Calculated properties

crystal, symmetry, method, result
Y5Pd2Bi intermetallic, #140, r²SCAN, ε2^inter(0.5 eV) 75; ε2^inter(0.75 eV) 47; ε2^inter(1 eV) 34; ε2^inter(1.25 eV) 27; ε2^inter(1.5 eV) 20; ε2^inter(2 eV) 12
BaIn2Ga4 intermetallic, #71, r²SCAN, ε2^inter(0.5 eV) 24; ε2^inter(0.75 eV) 23; ε2^inter(1 eV) 35; ε2^inter(1.25 eV) 40; ε2^inter(1.5 eV) 35; ε2^inter(2 eV) 33
CaNi2In9, P6/mmm, r²SCAN, ε2^inter(0.5 eV) 87; ε2^inter(0.75 eV) 71; ε2^inter(1 eV) 63; ε2^inter(1.25 eV) 57; ε2^inter(1.5 eV) 44; ε2^inter(2 eV) 23
Y4Ga5Si2 (yttrium gallium silicide), #10, r²SCAN, ε2^inter(3 eV) 15; ε2^inter(5 eV) 8.7
C2Hf4SSe, #187, r²SCAN, ε2^inter(3 eV) 7.9; ε2^inter(5 eV) 7.8
ZrPt2Cu intermetallic, #59, r²SCAN, ε2^inter(3 eV) 19; ε2^inter(5 eV) 12
Al3Ge (aluminum germanide), #221, r²SCAN, ε2^inter(0.5 eV) 43; ε2^inter(0.75 eV) 73; ε2^inter(1 eV) 49; ε2^inter(1.25 eV) 56; ε2^inter(1.5 eV) 66; ε2^inter(2 eV) 19
AsTeZr, #71, r²SCAN, ε2^inter(0.5 eV) 25; ε2^inter(0.75 eV) 20; ε2^inter(1 eV) 16; ε2^inter(1.25 eV) 19; ε2^inter(1.5 eV) 16; ε2^inter(2 eV) 12
Sr2Rh2Sn3 intermetallic, #12, r²SCAN, ε2^inter(0.5 eV) 50; ε2^inter(0.75 eV) 28; ε2^inter(1 eV) 16; ε2^inter(1.25 eV) 15; ε2^inter(1.5 eV) 13; ε2^inter(2 eV) 14
Co3Cu2Al8 intermetallic, #65, r²SCAN, ε2^inter(3 eV) 14; ε2^inter(5 eV) 10
ScMg5Pd2, Immm, r²SCAN, ε2^inter(3 eV) 7.9; ε2^inter(5 eV) 4.1
MgPd6Ga5 intermetallic, #65, r²SCAN, ε2^inter(0.5 eV) 70; ε2^inter(0.75 eV) 21; ε2^inter(1 eV) 8.7; ε2^inter(1.25 eV) 5.6; ε2^inter(1.5 eV) 4.8; ε2^inter(2 eV) 4.4
Y3ScSi2C, Immm, r²SCAN, ε2^inter(0.5 eV) 20; ε2^inter(0.75 eV) 20; ε2^inter(1 eV) 20; ε2^inter(1.25 eV) 16; ε2^inter(1.5 eV) 15; ε2^inter(2 eV) 20
Ta2Zn3Al3 intermetallic, #47, r²SCAN, ε2^inter(3 eV) 15; ε2^inter(5 eV) 13
MgSn3 intermetallic, #139, r²SCAN, ε2^inter(3 eV) 8.5; ε2^inter(5 eV) 1.5
HfRuIr6 intermetallic, #123, r²SCAN, ε2^inter(0.5 eV) 137; ε2^inter(0.75 eV) 87; ε2^inter(1 eV) 61; ε2^inter(1.25 eV) 49; ε2^inter(1.5 eV) 42; ε2^inter(2 eV) 34
Y6GaS5 (yttrium gallium sulfide), #12, r²SCAN, ε2^inter(3 eV) 5.6; ε2^inter(5 eV) 4.9
Hf2In intermetallic, #194, r²SCAN, ε2^inter(3 eV) 17; ε2^inter(5 eV) 9.1
Y2ScMg8 intermetallic, #12, r²SCAN, ε2^inter(3 eV) 9.5; ε2^inter(5 eV) 3.4
LaMgPd2Ga intermetallic, #119, r²SCAN, ε2^inter(3 eV) 10; ε2^inter(5 eV) 4.8
YNiAl2 intermetallic, #63, r²SCAN, ε2^inter(0.5 eV) 36; ε2^inter(0.75 eV) 23; ε2^inter(1 eV) 18; ε2^inter(1.25 eV) 28; ε2^inter(1.5 eV) 30; ε2^inter(2 eV) 18
La2MgSi3 (lanthanum magnesium silicide), #69, r²SCAN, ε2^inter(0.5 eV) 57; ε2^inter(0.75 eV) 40; ε2^inter(1 eV) 33; ε2^inter(1.25 eV) 27; ε2^inter(1.5 eV) 19; ε2^inter(2 eV) 13
Zr2Ag3In3 intermetallic, #47, r²SCAN, ε2^inter(3 eV) 15; ε2^inter(5 eV) 11
SrCu3Ge2 (strontium copper germanide), #12, r²SCAN, ε2^inter(0.5 eV) 57; ε2^inter(0.75 eV) 29; ε2^inter(1 eV) 21; ε2^inter(1.25 eV) 18; ε2^inter(1.5 eV) 18; ε2^inter(2 eV) 14
Y4ZnSe2 (yttrium zinc selenide), #12, r2SCAN+rVV10, ε2^inter(3 eV) 5.8; ε2^inter(5 eV) 7.1
BiC2PZr4, #187, r²SCAN, ε2^inter(3 eV) 11; ε2^inter(5 eV) 9.6
Ca4SiSb, P4/mmm, r²SCAN, ε2^inter(3 eV) 10; ε2^inter(5 eV) 7.7
Sr3Al2Ge2 (strontium aluminum germanide), #71, r²SCAN, ε2^inter(0.5 eV) 4.5; ε2^inter(0.75 eV) 5.0; ε2^inter(1 eV) 8.4; ε2^inter(1.25 eV) 9.2; ε2^inter(1.5 eV) 8.6; ε2^inter(2 eV) 14
La2Au5Al5, Pmmm, r²SCAN, ε2^inter(3 eV) 11; ε2^inter(5 eV) 7.1
RhPt2Zn4 intermetallic, #139, r²SCAN, ε2^inter(0.5 eV) 23; ε2^inter(0.75 eV) 20; ε2^inter(1 eV) 17; ε2^inter(1.25 eV) 20; ε2^inter(1.5 eV) 23; ε2^inter(2 eV) 20
Y8Pd24Al, Pm-3m, r²SCAN, ε2^inter(0.5 eV) 12; ε2^inter(0.75 eV) 20; ε2^inter(1 eV) 7.2; ε2^inter(1.25 eV) 10; ε2^inter(1.5 eV) 22; ε2^inter(2 eV) 28
B2PPt8, #12, r²SCAN, ε2^inter(0.5 eV) 79; ε2^inter(0.75 eV) 62; ε2^inter(1 eV) 46; ε2^inter(1.25 eV) 33; ε2^inter(1.5 eV) 25; ε2^inter(2 eV) 22